Calculations on an adlayer of CH3 on Al-terminated RuAl(100) (1.07 nm² cell) with rev-vdW-DF2 yield a Φ(θ = 0.9 nm⁻²) of 3.73 eV, a mean Bader partial charge summed over each adsorbate, at 0.9 adsorbates per square nanometer of -0.80 e, a Φ(θ = 2.8 nm⁻²) of 4.30 eV, a mean Bader partial charge summed over each adsorbate, at 2.8 adsorbates per square nanometer of -0.78 e, a Φ(θ = 5.6 nm⁻²) of 4.90 eV and a mean Bader partial charge summed over each adsorbate, at 5.6 adsorbates per square nanometer of -0.75 e.

With RPBE ΔSCF on r²SCAN+rVV10 geometries, we obtain for a Si atom (bonded to N and 3 C) of intact adsorbed trimethyl(pyrrolidino)silane on Ru(0001)-p(2×2)-O (θ = 1/4, hcp sites) (at a coverage of 0.99/nm²) (remark: not checked against measurements; the hole is probably overscreened in this small cell) a core-level Si 2p3/2 binding-energy shift (relative to Si bonded to N and 3 C in gaseous SiMe3(NC4H8), after adding the adsorbate-free surface's work function) of -0.06 eV.

Calculations on phosphorus impurity at the CSL Σ9 (114)[1-10] symmetric tilt boundary in fcc iridium (on an Ir site at a distance of 0.6 Å from the grain boundary plane, 1 solute atom per 1.25 nm² of boundary) with DFT (r2SCAN) (remark: this method missed its lab check; the solute relaxes over 1 Å off that site) yield an E_seg vs. substitutional solute in bulk Ir (E_seg < 0: segregation favored) of -2.23 eV.

Calculations on an In atom (bonded to 6 O at 2.11 to 2.32 Å) in amorphous In-Ga-Zn oxide (In:Ga:Zn = 4:1:1) (defect-free, quenched sample 4) with HSE06 on r²SCAN geometries (remark: such values missed their lab check, which had only other elements; a learned potential made the glass) yield a quadrupole coupling constant C_Q of ¹¹⁵In of -230 MHz.